First-principles data

At the r2SCAN on r2SCAN+rVV10 geometries level, a Hf atom (in C8H21HfN2O; bonded to 2 N and O, and to 2 O of the surface) of the adsorbed product of the step O-Hf(NEt2)3* + H2O → O-Hf(NEt2)2(OH)* + HNEt2 (earlier: Hf(NEt2)4 binds at O-H and loses NEt2 as HNEt2) on hydroxylated monoclinic HfO2(-111) surface (2.3 terminal OH/nm², 2.3 bridging OH/nm²) (coverage 0.76 × 10¹⁴ cm⁻²) (remark: the product may have lower forms) shows a ground-state partial charge on Hf from Bader analysis of 2.47 e, a Hf Bader charge (core-hole state, incl. hole charge) of 2.54 e and a ΔN_Bader of the adsorbate (core-hole state minus ground state, overestimates charge transfer) of 0.38.